The (100) surface of PdHfF6 (Fm-3m) (ending in F over PdHfF4) was studied in r2SCAN, where its surface energy σ equals 0.4 J/m^2.

Within HSE06, the (100) surface plane of ordered BaZr₀.₅Ti₀.₅O₃ (Fm3̄m, No. 225) (terminated by ZrTiO₄ over Ba₂O₂, from the bulk band edges) is found to have an ionization potential of 7.0 eV.

Within r2SCAN with HSE06 band edges, Mg_Be in MgBe₂S₃ (Cc, No. 9) (site 4a at 0.5 0.24 0.99, in the growth that favours it most) is found to have a charge-state +1 formation energy (EF at the VB maximum) of 0.21 eV, a charge-state 0 formation energy (EF at the VB maximum) of 0.29 eV, a charge-state -1 formation energy (EF at the VB maximum) of 4.96 eV and a charge-state -2 formation energy (EF at the VB maximum) of 9.51 eV.

Ca and Sr on each other's sites in SrCaMgAs2 (Cmc21) (charge: 0) was studied in r2SCAN+rVV10, where its energy required to interchange two atoms on nearby lattice sites equals 0.46 eV.